According to r2SCAN on r2SCAN+rVV10 geometries, a freestanding ZrO2 membrane with (110) faces and 8 cation layers, derived from the monoclinic P21/c polymorph (with 1 NH3 taken up on each face per 39 Å² cell) (remark: not checked against measurements) has a specific surface energy (mean of both faces, relative to the crystal and free NH3 at 0 K) of 0.93 J/m^2, an E_form from bulk monoclinic P21/c and free molecular NH3 at 0 K of 279.3 meV per cation and an energy of adsorption on the initially bare film, per NH3 (negative when energetically favoured) of -1.354 eV.
According to LDA on r2SCAN+rVV10 geometries, a freestanding Hf0.5Zr0.5O2 membrane with (111) faces and 5 cation layers, derived from the monoclinic P21/c polymorph (Hf and Zr in alternate planes, with 3 HCl taken up on each face per 49 Å² cell) (remark: not checked against measurements) has a specific surface energy (mean of both faces, relative to the crystal and free HCl at 0 K) of -0.14 J/m^2, an E_form from bulk monoclinic P21/c and free molecular HCl at 0 K of -44.5 meV per cation and an energy of adsorption on the initially bare film, per HCl (negative when energetically favoured) of -1.757 eV.